Computed values

At the r2SCAN meta-GGA level, a N_{i}^{0} center in ZrNbCN (space group P3m1, no. 156) (36-atom supercell) shows a maximum host-atom displacement of 0.229 Å. According to r2SCAN meta-GGA, a neutral C interstitial in Sc3CoAl3Sn2 (space group P31m) (27-atom cell) has a maximum host-atom displacement of 0.258 Å. According to r2SCAN meta-GGA, an Ag_{i}^{0} center in Pd2AgSn (space group P4/mmm, no. 123) (32-atom supercell) (remark: doubtful: a label or description may not fit the structure that was computed) has a maximum host-atom displacement of 2.329 Å. At the DFT (PBEsol) level, a Vac_{F}^{0} center in elpasolite Rb2NaVF6 (30-atom supercell) shows a maximum host-atom displacement of 0.162 Å. According to r2SCAN meta-GGA, a P_{Ga}^{0} center (site 1 of 4) in Ga8NP7 (space group R3, no. 146) (32-atom supercell) has a maximum host-atom displacement of 0.316 Å. At the r2SCAN meta-GGA level, a Kr_{i}^{0} center in Au4In (space group C2/m, no. 12) (30-atom supercell) shows a maximum host-atom displacement of 1.796 Å. According to r2SCAN meta-GGA, a H_{i}^{0} center in Hf5ZrC6 (space group P-3m1, no. 164) (36-atom supercell) has a maximum host-atom displacement of 0.103 Å. At the r2SCAN meta-GGA level, a V_{P}^{0} center (site 3 of 4) in InAl2BP4 (space group Cm, no. 8) (32-atom supercell) shows a maximum host-atom displacement of 0.666 Å. At the r2SCAN meta-GGA level, a He_{i}^{0} center in RbC3O3 (space group C2/m, no. 12) (28-atom supercell) shows a maximum host-atom displacement of 0.437 Å. At the r2SCAN meta-GGA level, a neutral H interstitial in CdSn5Te6 (space group C2/m) (36-atom cell) shows a maximum host-atom displacement of 0.336 Å. According to DFT (PBEsol), a N_{i}^{0} center in Pd3NiCu2 (space group P4/mmm, no. 123) (24-atom supercell) has a maximum host-atom displacement of 0.242 Å. At the r2SCAN meta-GGA level, a N_{i}^{0} center in Y4PdGa12 (space group Im-3m, no. 229) (34-atom supercell) shows a maximum host-atom displacement of 0.293 Å. At the r2SCAN meta-GGA level, a He_{i}^{0} center in ZnInF5 (space group C2/c, no. 15) (28-atom supercell) shows a maximum host-atom displacement of 0.221 Å. According to r2SCAN meta-GGA, a C_{i}^{0} center in Ti2Ta5 (space group I4/mmm, no. 139) (35-atom supercell) (remark: doubtful: the cell's symmetry or starting geometry may have kept it from a lower structure) has a maximum host-atom displacement of 0.229 Å. At the r2SCAN meta-GGA level, a neutral N interstitial in Ag6Cu (space group R-3) (28-atom cell) shows a maximum host-atom displacement of 0.236 Å. At the HSE06 hybrid DFT level, a neutral As vacancy (6-fold site) in K7TaAs4 (space group Pmn21) (24-atom cell) shows a maximum host-atom displacement of 0.377 Å. According to HSE06 hybrid DFT, a Zn_{Cr}^{0} center in BaZnCr2O8 (space group R-3, no. 148) (36-atom supercell) has a maximum host-atom displacement of 0.390 Å. At the r2SCAN meta-GGA level, a neutral H interstitial in ScWF6 (space group Fm-3m) (32-atom cell) shows a maximum host-atom displacement of 0.163 Å. According to r2SCAN meta-GGA, a neutral Sn vacancy (site 2 of 6) in Sn3Ge3Si (space group Imm2) (28-atom cell) has a maximum host-atom displacement of 3.290 Å. According to r2SCAN meta-GGA, a V_{Zn}^{0} center in SrZn (space group Pnma, no. 62) (32-atom supercell) has a maximum host-atom displacement of 0.178 Å. According to r2SCAN meta-GGA, a Te_{i}^{0} center in MgZn6Te7 (space group R3m, no. 160) (42-atom supercell) has a maximum host-atom displacement of 1.082 Å. At the r2SCAN meta-GGA level, a neutral O interstitial in CoPdO3 (space group R-3) (40-atom cell) shows a maximum host-atom displacement of 1.056 Å. According to r2SCAN meta-GGA, a neutral Se vacancy (site 3 of 4) in BeCd4SSe4 (space group R3m) (40-atom cell) has a maximum host-atom displacement of 0.581 Å. According to r2SCAN meta-GGA, a C_{i}^{0} center in Mg2Rh2Si (space group P4/mbm, no. 127) (40-atom supercell) has a maximum host-atom displacement of 0.328 Å. According to r2SCAN meta-GGA, an O_{i}^{0} center in LiIrBi2O6 (space group R3, no. 146) (30-atom supercell) has a maximum host-atom displacement of 0.986 Å. According to r2SCAN meta-GGA, a neutral Au-on-Ga antisite (site 2 of 3) in Ca4AuGa3 (space group Pmm2) (32-atom cell) has a maximum host-atom displacement of 0.068 Å. According to r2SCAN meta-GGA, a C_{i}^{0} center in Nb2VSi2 (space group P4/mbm, no. 127) (30-atom supercell) has a maximum host-atom displacement of 0.126 Å. At the r2SCAN meta-GGA level, a H_{i}^{0} center in PdCu3 (space group P6_3/mmc, no. 194) (24-atom supercell) shows a maximum host-atom displacement of 0.046 Å. At the DFT (PBEsol) level, a H_{i}^{0} center in PuO2 (space group Fm-3m, no. 225) (24-atom supercell) shows a maximum host-atom displacement of 0.165 Å. According to r2SCAN meta-GGA, an Ar_{i}^{0} center in Mg12AuIn3 (space group P4/mmm, no. 123) (32-atom supercell) has a maximum host-atom displacement of 1.148 Å. At the r2SCAN meta-GGA level, a neutral O interstitial in LaY2InO (space group P4/mmm) (30-atom cell) shows a maximum host-atom displacement of 0.315 Å. According to r2SCAN meta-GGA, a neutral O interstitial in LaRu (space group P63/mmc) (32-atom cell) has a maximum host-atom displacement of 0.143 Å.